Formula & Space group & Functional & Density [g/cm³] & Cohesive energy [eV/atom] & observed \\
\hline
K2Te & Fm-3m & DFT-PBE & 2.45 & 2.42 & density = 2.51 g/cm³ (fluorite, X-ray), cohesive energy = 2.52 eV per atom (heats of formation) \\